{"formula": "zinc-blende BeS", "sg": "F-43m", "case": "-3% uniaxial strain along [001], other dimensions held", "xc": "DFT-PBE", "electron band mass [m_e]": 0.38}
{"formula": "CaPbSn₂O₆", "sg": "Pmm2, orthorhombic", "xc": "DFT-PBEsol", "electron band mass [m_e]": 0.26}